{"compound": "PbCd3SeTe3", "space_group": "Pmm2", "system": "neutral Se-on-Te antisite (next to 3 Cd and 1 Pb), 32-atom cell, from the pure elements", "method": "vdW-DF3-opt2", "remark": "doubtful: it includes the strain energy of another functional's geometry", "formation energy E_f [eV]": -0.3}